Simulation summary

A C atom (in C2H6Al; bonded to 3 H and Al; one of 2 alike) of reacted AlMe3 (split into C2H6Al (on Ge) and CH3 (on Ge)) on p(2×2) asymmetric-dimer reconstruction of clean Ge(100) (0.78 nm⁻² coverage) was studied in r²SCAN on r²SCAN+rVV10 geometries (remark: other products may be lower), where its Bader charge of C (ground state) equals -0.75 e, its Bader charge of C (with the core hole, counting its charge) equals -1.41 e, its adsorbate's gain of Bader electrons with the core hole (which overstates the charge transfer) equals 0.25 and its range of the initial-state C 1s shifts over the like atoms (highest less lowest) equals 0.07 eV.

Within HSE06 on r²SCAN geometries, the intrinsic stacking fault on (111) in GaAs (F-43m) (under 2% compressive biaxial strain in the plane, repeated every 46 Å) (remark: not checked against measurements; a shift away from the gap comes only from the repetition) is found to have a calculated band gap narrowing of 0.016 eV, a valence band edge relative to the perfect crystal's of 0.024 eV and a conduction band edge relative to the perfect crystal's of 0.008 eV.